First-principles data

1. K4InBr4Cl (space group I4/m): HSE06 hybrid DFT calculated direct gap Eg^dir 3.88 eV
2. Mg4HgAl2Te8 (space group I-4m2): HSE06 hybrid DFT calculated direct gap Eg^dir 1.77 eV, calculated E_gap with SO coupling 1.53 eV